First-principles data

Cr2FeCoO6 [R3], +1% biaxial strain in the (11-20) plane
functional: PBEsol
largest local spin magnetic moment μ_spin: 3.417 Bohr magnetons
strain-induced change in total energy: 1.522 meV per atom
mean in-plane stress σ_∥ (positive = tensile): 2.706 GPa